crystal & symmetry & method & result \\
\hline
La2Mg4RuAg & Amm2 & r²SCAN & bulk modulus 47 GPa \\
orthorhombic ScNaSiO4 & Pnma & r²SCAN & volume 11.7 Å³/atom \\
monoclinic LaTlGeS4 & P2_1/m & r2SCAN+rVV10 shifted to the HSE06 gap & refractive index at long wavelengths 2.45; electronic permittivity 5.99; refractive index at 589 nm 2.58; birefringence at long wavelengths 0.071; birefringence at 589 nm 0.079; Abbe number 14 \\
orthorhombic ZnRh2Nb & Pmmn & r²SCAN & elastic constant (C11) 356 GPa; elastic constant (C12) 131 GPa; elastic constant (C13) 179 GPa; elastic constant (C22) 287 GPa; elastic constant (C23) 211 GPa; elastic constant (C33) 315 GPa \\